With GGA-PBE, we obtain for SmBS3 in Pna2_1 (remark: 4f moments left out) a magnetic moment of 0.0 μB per atom.

With r²SCAN, we obtain for Ca3SeS2 in P-3m1 a magnetic moment of 0.0 μB per atom.

Calculations on α-GaGeTe with r²SCAN yield a magnetic moment of 0.0 μB per atom.

With r²SCAN, we obtain for NiHfN2 in I4_1/amd a magnetic moment of 0.0 μB per atom.

With HSE06+D3, we obtain for PtBTe3 in R-3 a magnetic moment of 0.0 μB per atom.

With r2SCAN+U, we obtain for Cs2AgCrBr6 in Fm-3m a magnetic moment of 0.0 μB per atom.

Calculations on AgMnF6 in P4/m with r2SCAN+U (remark: the magnetic order is undecided) yield a magnetic moment of 0.4 μB per atom.

With r²SCAN, we obtain for La3Gd3AuBi2 in P-62m a magnetic moment of 3.0 μB per atom.

With r2SCAN+rVV10, we obtain for LuZr5CdIn in P4/mmm (remark: the magnetic order is undecided) a magnetic moment of 0.1 μB per atom.

With r2SCAN+D4, we obtain for C2N2S4 in C2 a magnetic moment of 0.0 μB per atom.

Calculations on La2C2Sb in C2/m with r²SCAN yield a magnetic moment of 0.0 μB per atom.

Calculations on Hg3Al2Cl8 in P-1 with r2SCAN+D4 yield a magnetic moment of 0.0 μB per atom.

With HSE06, we obtain for Li2TiN2 in Ibam a magnetic moment of 0.0 μB per atom.

Calculations on LaIrSe3 in Pnma with r²SCAN yield a magnetic moment of 0.0 μB per atom.

With LDA, we obtain for ZrV3S8 in P-3m1 a magnetic moment of 0.0 μB per atom.

With r2SCAN+rVV10, we obtain for GeTe2 in Ibam a magnetic moment of 0.0 μB per atom.